Computed values

compound	space group	case	theory	computed smallest direct gap [eV]
Ba2ZrTiO6	#225	+1% axial strain in the [001] direction	HSE06	3.910
LuYAl2O6	#155	under 6 GPa	HSE06@PBE	7.308